DFT results

Compound & Space group & Case & Functional & Mean tensile surface stress (τ_11 + τ_22)/2 [N/m] \\
\hline
Sr3CaRhO6 & R-3c, No. 167 & (11-20) slab, terminated by 2 Sr, with 2 O beneath & r2SCAN & 0.4 \\